Simulation summary

* Mn2PdRhTe2 (space group P-4m2): DFT-r2SCAN shear modulus 26 GPa, Young's modulus 73 GPa
* MgNi2Sn2 (space group P-3m1): DFT-r2SCAN shear modulus 57 GPa, Young's modulus 145 GPa